Simulation summary

F_O defect in amorphous InGaZnO₄, charge -1, as a fluoride ion, with two electrons trapped near it, with F bonded to Ga at 2.14 Å, In at 2.17 Å, In at 2.46 Å, In at 2.52 Å by DFT (r2SCAN) (remark: a learned potential made the glass) → highest harmonic wavenumber of the defect with the host atoms frozen 387 cm⁻¹, Bader charge of that F -0.81 e